Calculated properties

optB88-vdW//r2SCAN+rVV10 gives the reaction O-H* + Hf(OiPr)4 → O-Hf(OiPr)3* + iPrOH (Hf(OiPr)4 = tetraisopropoxohafnium) at a full inhibitor layer of (dimethylamino)trimethylsilane (bound by SiMe3(NMe2) + H* → SiC3H9* + C2H7N; 2.8 per nm²), less one molecule per cell, on non-crystalline SiO2 with 4.1 surface OH groups per square nanometer (supercell area of 1.45 nm²) (remark: not checked against measurements; from a constrained structure, not a true saddle; one patch of a glass that a learned potential made; the slab has a lower form) a TS energy relative to separated reactants of -1.08 eV and a shift of the transition-state energy by the inhibitor, inhibited less uninhibited surface, each at its best site of 0.52 eV.